{"formula": "Rh2Ni3Co2", "sg": "C2/m, No. 12", "xc": "r²SCAN with spin–orbit coupling", "Co orbital moment for magnetization along [0.42 0 1] [μB]": 0.091, "Rh orbital moment for magnetization along [0.42 0 1] [μB]": 0.050, "orbital magnetic moment of rhodium with spins along the b axis [μB]": 0.051}
{"formula": "β-Ga2O3", "sg": "C2/m", "case": "Zr on Ga's site next to a vacancy of O", "xc": "HSE", "remark": "Zr_Ga–v_O(+3) is lower with its parts further apart", "pairing energy (energy released on pairing) for (Zr_Ga-V_O)^+3 formed from Zr_Ga^+1 + V_O^+2 [eV]": -1.05}
{"formula": "Ti2MnIr", "sg": "P4/mmm", "xc": "r²SCAN", "V_zz(Ir) [×10²¹ V/m²]": -11.8, "quadrupole asymmetry parameter for iridium": 0.00, "magnitude of e²qQ/h at the Ir site [MHz]": 233, "frequency of the uppermost Ir NQR line [MHz]": 117}
{"formula": "C18H16N2O", "sg": "P-1", "xc": "r²SCAN+rVV10 shifted to the HSE06 gap", "calculated absorption onset relative to the band gap [eV]": 0.24}